First-principles data

Q: What does r2SCAN give for Zr3Al6Ge [Cmmm]?
A: The volume is 18 Å³/atom.

Task: estimate the r2SCAN result for Fe2Ti3O9 [C2/c].
Answer: formation energy -2.7 eV/atom